Simulation summary

At the DD-PBE0 on HSE06 geometries level, the (B<sub>Al</sub>–Li<sub>Al</sub>) defect complex in wurtzite aluminum nitride (charge 0, spin 1, about C1 symmetry, nucleus: Al with 4 N at 1.87 to 1.91 Å, 4.57 Å from the atom with the most spin) shows a quadrupole coupling eQVzz/h of ²⁷Al of 5.00 MHz and a net spin on the atom (in its Voronoi cell) of -0.004 electrons.